Crystal	System	Method	Remark	Result
third intermediate in the aqueous cleavage of the In-As bond of In(OH)2(H2O)-AsH2 (a cluster model of InAs) by acetic acid	3 further explicit waters, etchant at 1 mol/L, a path on which the metal first binds the new group; at this point: with the bond whole and a new group other than water on the metal	B3LYP-D4/C-PCM	-	In-As distance (bond to the leaving group) 2.759 Å
the third transition state in the aqueous cleavage of the In-As bond of InCl2(H2O)-AsH2 (a cluster model of InAs) by HF	3 further explicit waters, etchant at 1 mol/L, a path on which the metal first binds the new group; at this point: In-As breaks	B3LYP-D4/C-PCM	the vibrations don't confirm a saddle	In-As distance (bond to the leaving group) 3.712 Å; magnitude of the imaginary frequency 28 cm-1
second transition state for cleavage of the In–As bond in the InAs cluster model InCl₂(H₂O)-AsH₂ by OH⁻ in water	3 further explicit waters, etchant at 1 mol/L, hydrolysis; at this point: In-As breaks	B3LYP-D4/C-PCM	-	In-As distance (bond to the leaving group) 3.562 Å; magnitude of the imaginary frequency 50 cm-1